zinc-blende GaAs [F-43m], Sn on As's site, charge +1, 2 unpaired electrons, no free-carrier scattering, 1e20 defects/cm³ by HSE06 (partly with r²SCAN force constants) + T-matrix and Boltzmann transport (remark: the same calculation in r2SCAN missed its lab check on dopants that give free carriers; leaves out scattering by the defect's spin or reorientation; rough, as its electronic state depends on the k-points) → lattice thermal conductivity at 300 K (with only the defect's mass change) 40.8 W/(m K)
rutile SnO2 [P42/mnm], interstitial Fe, charge +2, 4 unpaired electrons, no free-carrier scattering, averaged over directions by r²SCAN + T-matrix and Boltzmann transport (remark: this method missed its lab check on dopants that give free carriers; the defect's scattering is probably a little low; leaves out scattering by the defect's spin or reorientation) → lattice thermal conductivity at 300 K (1e17 defects/cm³) 47.1 W/(m K), lattice thermal conductivity at 300 K (1e18 defects/cm³) 46.8 W/(m K), lattice thermal conductivity at 300 K (1e19 defects/cm³) 44.0 W/(m K), lattice thermal conductivity at 300 K (1e20 defects/cm³) 31.0 W/(m K), lattice thermal conductivity at 300 K (1e21 defects/cm³) 13.8 W/(m K)